Calculated properties

At the rVV10 level, Ge2BiSbSe5 (R3m) shows a mean atomic volume of 27.6 Å³/atom.
At the PET-OMat-S (machine-learned potential) level, InGeSn4Te6 (C2/m) shows a mean atomic volume of 31.6 Å³/atom.
According to r2SCAN meta-GGA, trigonal Sc₃C₂ (#164) has a formation energy from the elements of -0.66 eV atom⁻¹.
At the r2SCAN meta-GGA level, tetragonal Ca₈CdPd₃ (#89) shows a calculated bandgap energy of 0.00 eV.
According to DFT (PBEsol), KNaNb2O6 (R3m) has a mean atomic volume of 12.6 Å³/atom.
According to r2SCAN meta-GGA, Nb2VMn3 (P4/mmm) has a density of states within about 0.4 eV of the Fermi energy of 0.391 states/eV per atom.
At the r2SCAN meta-GGA level, tetragonal SrAu₂Al₂ (#139) (remark: doubtful) shows an intraband plasma frequency ω_p (E ∥ c) of 4.641 eV.
According to SG4, TaRuCo (P63/mmc) (at 9 GPa) has a lowest ω_opt(Γ) (< 0 if imaginary) of 92.87 cm^-1.